DFT results

Calculations on a sheet of 2H-SnS2 (P-3m1) (2 layers) with LDA (VWN) yield a directionally averaged hole effective mass (harmonic mean) of 0.429 m_e. Calculations on LiNbO3-type magnesium metasilicate with PBEsol yield a directionally averaged hole effective mass (harmonic mean) of 1.733 m_e.